Calculated properties

Q: What does GGA-PBEsol give for tetragonal Co5Y2P2 [No. 123]?
A: The lowest zone-center optical phonon frequency (negative if imaginary) is 115.0 cm⁻¹.

Q: What does GGA-PBEsol give for rhombohedral GaRuH6 [No. 148]?
A: The lowest zone-center optical phonon frequency (negative if imaginary) is -655.5 cm⁻¹.

Task: estimate the PET-OMat-S (machine-learned potential) result for tetragonal NiRu8 [No. 139].
Answer: lowest zone-center optical phonon frequency (negative if imaginary) 141.2 cm⁻¹

Task: estimate the r²SCAN result for rhombohedral Ni3CoSrO8 [No. 166].
Answer: lowest zone-center optical phonon frequency (negative if imaginary) -460.5 cm⁻¹

Q: What does PET-OMAD-S (machine-learned potential) give for orthorhombic ordered Cd0.8Zn0.2S0.8Te0.2 [No. 44]?
A: The lowest zone-center optical phonon frequency (negative if imaginary) is 18.73 cm⁻¹.

Q: What does PET-OMat-S (machine-learned potential) give for tetragonal OsCrNb4B4 [No. 83]?
A: The lowest zone-center optical phonon frequency (negative if imaginary) is 143.7 cm⁻¹.

Task: estimate the HISS result for tetragonal ordered Cu3Sn0.5Ge0.5 [No. 123].
Answer: lowest zone-center optical phonon frequency (negative if imaginary) 91.31 cm⁻¹

Q: What does PET-OMat-S (machine-learned potential) give for trigonal Co2HfP2 [No. 164]?
A: The lowest zone-center optical phonon frequency (negative if imaginary) is 142.1 cm⁻¹.

Q: What does PET-OMat-S (machine-learned potential) give for CrFe2Pd [Fm-3m] (remark: not the ground state)?
A: The lowest zone-center optical phonon frequency (negative if imaginary) is 117.9 cm⁻¹.

Task: estimate the PET-OMat-S (machine-learned potential) result for trigonal barium cobalt niobate (Ba3CoNb2O9) [No. 164].
Answer: lowest zone-center optical phonon frequency (negative if imaginary) 91.64 cm⁻¹

Q: What does HSE give for Pd4Ag2ZnGa [P4/mmm]?
A: The lowest zone-center optical phonon frequency (negative if imaginary) is 99.96 cm⁻¹.

Task: estimate the optB88-vdW result for VCuSn2 [P4/mmm] (remark: not the ground state; doubtful).
Answer: lowest zone-center optical phonon frequency (negative if imaginary) -31.45 cm⁻¹

Q: What does MACE-MPA-0 (machine-learned potential) give for monoclinic HfLi2SSe2 [No. 12]?
A: The lowest zone-center optical phonon frequency (negative if imaginary) is -108.3 cm⁻¹.

Q: What does PET-MAD-S 1.6 (machine-learned potential) give for Sn6SSeTe4 [Cm]?
A: The lowest zone-center optical phonon frequency (negative if imaginary) is 35.06 cm⁻¹.

Task: estimate the PET-OMat-S (machine-learned potential) result for orthorhombic BiAg3Se4 [No. 31].
Answer: lowest zone-center optical phonon frequency (negative if imaginary) 24.31 cm⁻¹

Q: What does HSE give for hexagonal Lu2AsTe [No. 194]?
A: The lowest zone-center optical phonon frequency (negative if imaginary) is 55.03 cm⁻¹.